Computed values

When LuTe4Tl2Y in I-42m, tetragonal is calculated with HSEsol, the calculated band gap is 1.29 eV.

We ran PBEsol with Hubbard-I f levels on SmMgCu in P-62m and found that its calculated gap in the Hubbard-I limit, where it is zero or a 4f level sets it is 0.0 eV.

When FeMnNaO4 in P-1, triclinic is calculated with r2SCAN+U (remark: the magnetic order is undecided), the net magnetic moment is 0.29 μB per atom.

When Br6K2Ru in I4/mmm, tetragonal is calculated with r2SCAN+rVV10, the largest atomic moment is 1.38 μB, the magnetisation is 0.00 T and the lead of parallel spins over the best other order is -26 meV per magnetic atom.

When CsNbO3 in P4mm, tetragonal is calculated with r2SCAN, the shear modulus is 32 GPa and the Young's modulus is 84 GPa.

When DyS3Si in R-3, rhombohedral is calculated with r2SCAN+rVV10, the volume is 23.5 Å³ per atom.

We ran r2SCAN+rVV10 on Na2O3Si in Cmc21, orthorhombic and found that its net magnetic moment is 0.00 μB per atom.

When vacancy-ordered double perovskite Br6PdRb2 in Fm-3m, cubic is calculated with optB86b-vdW, the formation energy is -1.03 eV per atom.

When AlBaLaO4 in I4mm, tetragonal (compare: structure) is calculated with RPBE against the same structure, the energy in RPBE above the lower structure in its try's report is 104 meV per atom.

When Tl3Cd2AsI4 in P-4m2 is calculated with HSE06, the calculated band gap is 1.08 eV.

When AlCu2Mn Heusler alloy (transition: Curie) is calculated with PBE, the energy of disordered spins above the order is 130 meV per spin, the share of their size that disordered spins keep is 100 % and the change of pressure as the spins disorder is 0.4 GPa.

When BiO6ThY in P1, triclinic is calculated with r2SCAN, the bulk modulus is 158 GPa.

When Rb2Ba2O3 in C2/m is calculated with r2SCAN+rVV10, the density is 4.64 g/cm³, the energy above competing phases is 45 meV/atom and the cohesive energy is 4.15 eV/atom.

When CaCeF6 in Pmma, orthorhombic (spin-paired calculation) is calculated with r2SCAN, the formation energy is -4.08 eV per atom.

We ran PBE on AlOY in P4/nmm, tetragonal and found that its net magnetic moment is 0.00 μB per atom.

When FeVF6 in R-3 is calculated with r2SCAN, the volume is 12.7 Å³ per atom.